Computed values

surface product of (t-BuN)2Mo(NMe2)2 + O-H* → O-Mo(N-t-Bu)2(NMe2)* + NHMe2 on a-Ta₂O₅ with 4.7 OH sites per square nanometer, reaction Mo(NtBu)2(NMe2)* + H2 → MoH(NtBu)2* + HNMe2, in-plane cell area 1.27 nm², pressure of the gas 10 Pa / transition-state theory on rev-vdW-DF2//r²SCAN+rVV10 (remark: not checked against measurements; one patch of a glass that a learned potential made; the reference surface relaxed to a lower form; the slab has a lower form) / Arrhenius activation energy of the reaction from the adsorbed state at 250 °C: 1.10 eV / log10[k(250 °C)/s⁻¹] for the adsorbed precursor state reacting: -0.5 / log10 of the rate constant of the reverse reaction in s⁻¹ at 250 °C: 1.6 / Ea for desorption of the gaseous product (Arrhenius, 250 °C): 1.03 eV / 250 °C desorption rate constant of the gaseous product, as log10(k/s⁻¹): 7.6 / log10 γ (γ = reaction probability per collision) at 250 °C: -13.6
bare W(110), reaction HfCl4 → HfCl3* + Cl* at a full inhibitor layer of (dimethylamino)dimethyl(3,3,3-trifluoropropyl)silane (bound by SiMe2(C2H4CF3)(NMe2) → SiC6H13NF3* + CH3*; 1.3 per nm²), 1.48 nm² cell, gas at 10 Pa / transition-state theory on optB88-vdW//r²SCAN+rVV10 (remark: not checked against measurements; the inhibitors move aside, over an unknown barrier; with estimated vibrations) / Arrhenius activation energy of the reaction from the adsorbed state at 250 °C: 0.20 eV / log10[k(250 °C)/s⁻¹] for the adsorbed precursor state reacting: 11.2 / log10 of the rate constant of the reverse reaction in s⁻¹ at 250 °C: 11.4 / log10 of the forward rate per site in s⁻¹ at 250 °C, ignoring the reverse reaction: 4.1
NH₂/NH-terminated amorphous Si₃N₄ (4.3 NH₂/nm², 4.3 NH/nm²), reaction N-H* + Cu(dmap)2 → N-Cu(dmap)* + Hdmap (Cu(dmap)2 = bis(1-dimethylamino-2-propoxo)copper), in-plane cell area 2.33 nm², pressure of the gas 10 Pa / transition-state theory on ωB97M-V//r²SCAN+rVV10 (remark: r2SCAN+rVV10 missed its lab check on sticking probabilities; its edge-sharing tetrahedra may be unusually reactive; one patch of a glass that a learned potential made; the slab has a lower form) / Arrhenius activation energy of the reaction from the adsorbed state at 250 °C: 0.66 eV / log10[k(250 °C)/s⁻¹] for the adsorbed precursor state reacting: 5.3 / log10 of the rate constant of the reverse reaction in s⁻¹ at 250 °C: 10.7 / log10 γ (γ = reaction probability per collision) at 250 °C: -0.9
a-SiO₂ with an OH site density of 4.1 sites/nm², reaction O-H* + GaMe3 → O-GaMe2* + CH4 (GaMe3 = trimethylgallium) at a full inhibitor layer of (dimethylamino)trimethylsilane (bound by SiMe3(NMe2) + H* → SiC3H9* + C2H7N; 2.8 per nm²), less one molecule per cell,, in-plane cell area 1.45 nm², pressure of the gas 10 Pa / transition-state theory on rev-vdW-DF2//r²SCAN+rVV10 (remark: not checked against measurements; one patch of a glass that a learned potential made; the slab has a lower form; with estimated vibrations) / Arrhenius activation energy of the reaction from the adsorbed state at 250 °C: 0.87 eV / log10[k(250 °C)/s⁻¹] for the adsorbed precursor state reacting: 4.8 / log10 of the rate constant of the reverse reaction in s⁻¹ at 250 °C: -7.6 / Ea for desorption of the gaseous product (Arrhenius, 250 °C): 0.07 eV / 250 °C desorption rate constant of the gaseous product, as log10(k/s⁻¹): 12.6 / log10 γ (γ = reaction probability per collision) at 250 °C: -10.0
clean (110) surface of molybdenum, reaction C8H10N* + H2 → PhNMe2 + H* at a full inhibitor layer of N,N-dimethylaniline (bound by PhNMe2 → C8H10N* + ½ H2; 2.0 per nm²), in-plane cell area 1.54 nm², pressure of the gas 10 Pa / transition-state theory on rev-vdW-DF2//r²SCAN+rVV10 (remark: r2SCAN+rVV10 missed its lab check on layers' densities and losses) / Arrhenius activation energy of the reaction from the adsorbed state at 250 °C: 0.50 eV / log10[k(250 °C)/s⁻¹] for the adsorbed precursor state reacting: 4.9 / log10 of the rate constant of the reverse reaction in s⁻¹ at 250 °C: 5.8 / Ea for desorption of the gaseous product (Arrhenius, 250 °C): 2.50 eV / 250 °C desorption rate constant of the gaseous product, as log10(k/s⁻¹): -3.9 / log10 γ (γ = reaction probability per collision) at 250 °C: -17.2
a-HfO₂ with an OH site density of 6.7 sites/nm², reaction HfCl4 → HfCl3* + Cl* at a full inhibitor layer of butyl(dimethylamino)dimethylsilane (bound by SiMe2(nBu)(NMe2) + H* → SiC6H15* + C2H7N; 2.5 per nm²), in-plane cell area 1.19 nm², pressure of the gas 10 Pa / transition-state theory on r²SCAN+rVV10 (remark: not checked against measurements; from a constrained structure, not a true saddle; one patch of a glass that a learned potential made; the top may be a constrained point on the way into the layer; the top of the way in, as none of the reaction's own was located; with estimated vibrations) / Arrhenius activation energy of the reaction from the adsorbed state at 250 °C: 1.19 eV / log₁₀ of the Arrhenius prefactor for the surface reaction starting from the adsorbed state, in s⁻¹, at 250 °C: 10.9 / log10 γ (γ = reaction probability per collision) at 250 °C: -13.6
wurtzite-phase ZnO(0001) hydroxylated to a coverage of 5.6 bridge-bonded OH per nm², reaction O-H* + Ru(EtCp)2 → O-Ru(EtCp)* + EtCpH (Ru(EtCp)2 = bis(ethylcyclopentadienyl)ruthenium) at a full inhibitor layer of aniline (bound by aniline + OH* → C6H6N* + H2O; 4.9 per nm²), less one molecule per cell,, in-plane cell area 1.44 nm², pressure of the gas 10 Pa / transition-state theory on r²SCAN+rVV10 (remark: not checked against measurements; from a constrained structure, not a true saddle; the polar slab has an unscreened field; with estimated vibrations) / Arrhenius activation energy of the reaction from the adsorbed state at 250 °C: 5.67 eV / log₁₀ of the Arrhenius prefactor for the surface reaction starting from the adsorbed state, in s⁻¹, at 250 °C: 12.9 / log10[k(250 °C)/s⁻¹] for the adsorbed precursor state reacting: -41.7 / log10 γ (γ = reaction probability per collision) at 250 °C: -54.0
TiN (100), bare, reaction Ru(tmm)(CO)3 → Ru(tmm)(CO)2* + CO* (Ru(tmm)(CO)3 = tricarbonyl(trimethylenemethane)ruthenium) at a full inhibitor layer of methanesulfonic acid (bound by MeSO3H → CH3SO3* + ½ H2; 5.6 per nm²), less one molecule per cell,, in-plane cell area 1.78 nm², pressure of the gas 10 Pa / transition-state theory on optB88-vdW//r²SCAN+rVV10 (remark: not checked against measurements; its electronic state is in doubt; with estimated vibrations) / Arrhenius activation energy of the reaction from the adsorbed state at 250 °C: 1.75 eV / log10[k(250 °C)/s⁻¹] for the adsorbed precursor state reacting: -5.5 / log10 of the rate constant of the reverse reaction in s⁻¹ at 250 °C: 2.9 / log10 of the forward rate per site in s⁻¹ at 250 °C, ignoring the reverse reaction: -10.7